{"formula": "a Ga dangling bond (backed by three N) with added SH near the interface of HfO2 on GaN(0001)", "case": "0.7 Å into the GaN from interface 1, the Ga face, (0001), of GaN against HfO2", "xc": "HISS", "remark": "one site in one model; the site was built around H, so may be tight; a lower structure may be missing; its depth differs with its charge; not checked against measurements", "E_bind (>0 = bound) relative to free SH•, charge +1 before and after [eV]": 0.81}